Task: estimate the WC result for ScPb2NbO6 in Amm2 (-1% biaxial strain parallel to (001)) (remark: doubtful).
Answer: mean electron effective mass 0.98 m_e